Computed values

With r²SCAN, we obtain for Al<sub>2</sub>GaInN<sub>4</sub> in Pmn2<sub>1</sub> (partner: Ag(001)) a work of adhesion to Ag(001) by r2SCAN of 1.13 J/m², a wetting ratio with Ag(001) by r2SCAN of 0.56 and an energy of the interface with Ag(001) by r2SCAN of 1.62 J/m².

With r²SCAN, we obtain for Ba2HfTiO6 in Fm-3m (partner: Ag(001)) a work of adhesion to Ag(001) by r2SCAN of 0.72 J/m² and a wetting ratio with Ag(001) by r2SCAN of 0.36.

Calculations on MgAl2Te2O10 in P42/mnm (partner: Ag(001)) with r²SCAN yield a work of adhesion to Ag(001) by r2SCAN of 1.03 J/m², a wetting ratio with Ag(001) by r2SCAN of 0.52 and an energy of the interface with Ag(001) by r2SCAN of 1.64 J/m².